Computed values

Ru (0001), bare, reaction HfCl4 → HfCl3* + Cl* at a full inhibitor layer of butanal (bound by butanal → C4H7O* + ½ H2; 3.8 per nm²), less one molecule per cell,, 10 Pa gas pressure, 1.57 nm² cell | transition-state theory on optB88-vdW//r2SCAN+rVV10 (remark: not checked against measurements; from a constrained structure, not a true saddle; the inhibitors move aside, over an unknown barrier; the product can fall back, so it assumes a further step that takes 1 s; with estimated vibrations) | base-10 logarithm of the per-site net rate in s⁻¹ at 150 °C, assuming no competing reactions 4.1 | base-10 logarithm of the per-site net rate in s⁻¹ at 250 °C, assuming no competing reactions 3.9 | base-10 logarithm of the per-site net rate in s⁻¹ at 350 °C, assuming no competing reactions 3.6
a-SiO2 (4.1 OH/nm²), reaction O-H* + RuCp2 → O-Ru(C5H5)* + CpH (RuCp2 = bis(cyclopentadienyl)ruthenium) at a full inhibitor layer of butylphosphonic acid (bound by BuPO3H2 + OH* → PC4H10O3* + H2O; 3.4 per nm²), less one molecule per cell,, 10 Pa gas pressure, 1.45 nm² cell | transition-state theory on HSE06-D3(BJ)//r2SCAN+rVV10 (remark: not checked against measurements; an unconfirmed saddle; one patch of a glass that a learned potential made; the separated products may be too high; the slab has a lower form; with estimated vibrations) | base-10 logarithm of the per-site net rate in s⁻¹ at 150 °C, assuming no competing reactions -20.3 | base-10 logarithm of the per-site net rate in s⁻¹ at 250 °C, assuming no competing reactions -16.5 | base-10 logarithm of the per-site net rate in s⁻¹ at 350 °C, assuming no competing reactions -14.0
bare W(110), reaction MoOCl4 → MoOCl3* + Cl* at a full inhibitor layer of aniline (bound by aniline → C6H6N* + ½ H2; 2.0 per nm²), less one molecule per cell,, 1.48 nm² cell, gas at 10 Pa | transition-state theory on optB88-vdW//r2SCAN+rVV10 (remark: not checked against measurements; the product can fall back, so it assumes a further step that takes 1 s; with estimated vibrations) | base-10 logarithm of the per-site net rate in s⁻¹ at 250 °C, assuming no competing reactions 3.7 | base-10 logarithm of the per-site net rate in s⁻¹ at 400 °C, assuming no competing reactions 3.0 | base-10 logarithm of the per-site net rate in s⁻¹ at 550 °C, assuming no competing reactions 2.5
a-Al2O3 (7.2 OH/nm²), reaction Ru(tmm)(CO)3 → Ru(tmm)(CO)2* + CO (Ru(tmm)(CO)3 = tricarbonyl(trimethylenemethane)ruthenium) at a full inhibitor layer of aniline (bound by aniline + OH* → C6H6N* + H2O; 4.5 per nm²), less one molecule per cell,, 10 Pa gas pressure, 1.11 nm² cell | transition-state theory on ωB97M-V//r2SCAN+rVV10 (remark: not checked against measurements; from a constrained structure, not a true saddle; one patch of a glass that a learned potential made; the final products' energy is unknown; the slab has a lower form; with estimated vibrations) | base-10 logarithm of the per-site net rate in s⁻¹ at 150 °C, assuming no competing reactions -35.4 | base-10 logarithm of the per-site net rate in s⁻¹ at 250 °C, assuming no competing reactions -28.7 | base-10 logarithm of the per-site net rate in s⁻¹ at 350 °C, assuming no competing reactions -24.1